| compound | system | theory | remark | result |
|---|---|---|---|---|
| dried amorphous SiO2, with strained, exposed Si and 1.4 free OH per nm² | C atom (in C6H15O3Si; bonded to 2 H, O and C; one of 3 alike) of reacted Si(OEt)4 (split into C6H15O3Si (on O) and C2H5O (on Si)), coverage 0.69 per nm² | r²SCAN on r²SCAN+rVV10 geometries | one small patch, and a learned potential made the glass; the surface is metastable, as it has a lower form; other products may be lower | Bader charge of C (ground state) 0.48 e; Bader charge of C (with the core hole, counting its charge) -0.57 e; adsorbate's gain of Bader electrons with the core hole (which overstates the charge transfer) 0.07; range of the initial-state C 1s shifts over the like atoms (highest less lowest) 0.26 eV |
| Ru(0001) with 1 ML of H in fcc sites | C atom (in C8H25N4Ti, which has no bond to the surface; bonded to 3 H and N; one of 8 alike) of reacted Ti(NMe2)4 (turned into C8H25N4Ti (with H from the slab, with no bond to the surface)), coverage 0.99 × 10¹⁴ cm⁻² | r²SCAN on r²SCAN+rVV10 geometries | other products may be lower; the hole is probably overscreened in this small cell; a charge-transfer final state, so the main line may lie higher | Bader charge of C (with the core hole, counting its charge) -0.81 e; adsorbate's gain of Bader electrons with the core hole (which overstates the charge transfer) 0.54 |